{"compound": "La₅Bi₃", "space_group": "No. 193", "method": "r2SCAN+rVV10", "bulk elastic modulus [GPa]": 55}